Within optB88-vdW, MgZnFe2F10 in C2, monoclinic (remark: not the ground state; doubtful) is found to have a mean electron effective mass of 6.51 m_e.

Within r²SCAN, WO3 in P4/nmm (-1.5% biaxial strain in the (100) plane, other dimensions held) (remark: doubtful) is found to have a mean electron effective mass of 0.27 m_e. In the lab, unstrained WO3 (P21/c) shows an electron mass of 0.9 m_e (298 K, approximate value).

ordered Ga0.75Al0.25As in Pm, monoclinic (+2% biaxial strain in the (001) plane, other dimensions held) was studied in GGA-PBEsol, where its mean electron effective mass equals 0.03 m_e.

Within GGA-PBEsol, YAlN2 in P-4m2 is found to have a mean electron effective mass of 0.29 m_e.

Within r2SCAN+D4, Hg11Ga4P4Cl16 in C2/m, monoclinic (+1% uniaxial strain along [001]) is found to have a mean electron effective mass of 0.63 m_e.

Within GLLB-SC, spinel Sn3N4 is found to have a mean electron effective mass of 0.10 m_e.

Within GFN1-xTB (tight binding), 33R-SiC in R3m, rhombohedral (-1% uniaxial strain along [1-100]) is found to have a mean electron effective mass of 0.58 m_e. Measurements on unstrained SiC (α, wurtzite, P63mc) find an electron mass of 0.6 m_e.

MgZnSnGeO6 in R3 (at 2 GPa) was studied in GGA-PBEsol, where its mean electron effective mass equals 0.25 m_e.

Within GGA-PBE, Sn4CdS3Te2 in R3m, rhombohedral is found to have a mean electron effective mass of 0.21 m_e.

Within GGA-PBEsol, Sc3Ga2AlN6 in Cm, monoclinic (+0.8% biaxial strain in the (100) plane) is found to have a mean electron effective mass of 0.31 m_e.

Sr3P4 in Fdd2, orthorhombic was studied in r²SCAN, where its mean electron effective mass equals 0.75 m_e.

Within MS2, TiSiO4 in P2/c, monoclinic (at 8 GPa) (remark: doubtful) is found to have a mean electron effective mass of 2.31 m_e.